compound; symmetry; system; theory; remark; result
IrYF₆; No. 148; -; r2SCAN; doubtful: it relaxed to a cell whose proportions differ from the given one's by over 8%; electron effective mass 1.64 electron masses
Cr₅Ga₂C₃; No. 166; under an applied pressure of 4 GPa; r2SCAN; -; density of states within about 0.2 eV of the Fermi level 0.909 states/eV per atom
TiCoNi₂Al₄; No. 123; -; r2SCAN; -; "lattice constant a 3.951 Å; lattice constant c 6.517 Å; density 5.421 g/cm³; mean distance to the nearest neighbour 2.516 Å"
Hf₂S₃Se; No. 42; under an applied pressure of 12 GPa; LDA; -; density of states within about 0.2 eV of the Fermi level 0.436 states/eV per atom
ScAg2GaS4; P1; -; r2SCAN; -; "hole mass (harmonic mean over directions) 2.613 m_e; energy relative to the I-4 order -0.293 meV/atom"
Ti3NbMn4; Pmmm; -; MACE-MPA-0 (machine-learned potential); -; formation energy -0.3 eV per atom
D022 VPt3; I4/mmm; spins alternating (101) planes; PBEsol; -; "density 18.36 g/cm³; mean distance to the nearest neighbour 2.718 Å"
InSbTe3; Cmm2; -; r²SCAN+D3(BJ); -; volume 32 Å³ per atom
W₂Pd₂AgAu; No. 74; under an applied pressure of 4 GPa; r2SCAN; -; volume 16 Å³ per atom
Mg₂CdBr₆; No. 12; -; N12-SX; -; calculated smallest direct gap 4.637 eV
Ti₅V₂; No. 166; -; r2SCAN; -; "density 4.989 g/cm³; mean distance to the nearest neighbour 2.645 Å; lattice constant a 4.450 Å; lattice constant c 19.86 Å; mean distance from the Ti site to its first shell of neighbours 2.901 Å"
Sc₅Co₄Ga; No. 123; -; LDA; -; magnetic moment 0.0 μB per atom
GeClI; Pnma; -; rev-vdW-DF2; -; formation energy -0.8 eV per atom
Fe₃PtNi₄; No. 12; -4.5% (010) biaxial strain; LDA+SOC; -; "density of states within about 0.2 eV of the Fermi level 0.999 states/eV per atom; largest spin moment on one atom 2.564 μB; largest orbital moment on one atom, in size 0.065 μB"
Cs₆OSe₂; No. 164; lattice fixed to that of Rb₆OSe₂; PBEsol; doubtful; hole mass (harmonic mean over directions) 1.131 m_e
C8H4As2; P21/c; -; HSE06+D3; -; "density 1.837 g/cm³; mean distance to the nearest neighbour 1.258 Å; lattice constant a 4.495 Å; lattice constant b 9.714 Å; lattice constant c 11.20 Å; β of the conventional cell 112.5 °"
CaAg₂S₂; No. 164; under an applied pressure of 20 GPa; r2SCAN; -; "hole mass (harmonic mean over directions) 0.485 m_e; median energy of the optical transitions 5.940 eV"
Al4B3As7; R3m; -; PET-OMAD-S (machine-learned potential); -; formation energy 0.0 eV per atom
In₄B₂P₅Sb; No. 156; lattice fixed to that of Ga₄B₂P₅Sb; PBEsol; doubtful; density of states within about 0.4 eV of the Fermi level 0.164 states/eV per atom
Cd3SbBr3; Pm-3m; -; HSE06; -; formation energy -0.6 eV per atom
CrMg₂AuN; No. 123; -; PET-OMat-S (machine-learned potential); "not the ground state; without LO-TO splitting"; highest zone-center phonon 601 cm⁻¹
WCo₂Ni; No. 123; -; PBEsol; -; "mean Fermi velocity 2.391 10⁵ m/s; shear modulus (Hill average) 148.4 GPa; Young's modulus (Hill average) 381.7 GPa; elastic constant C11 443.1 GPa; elastic constant C12 208.4 GPa; elastic constant C13 233.6 GPa"
Ca2Zn2GeSn; P-6m2; -; SG4; without LO-TO splitting; highest zone-center phonon 228 cm⁻¹
HgCu2SbS4; I-42m; -; N12; -; density of states within about 0.2 eV of the Fermi level 0.417 states/eV per atom